DFT results

CdZnO2 (P3m1), +2% biaxial strain in the (0001) plane by PET-OMat-S (machine-learned potential) -> E_strain 5.072 meV per atom, average in-plane stress (tensile positive) 2.691 GPa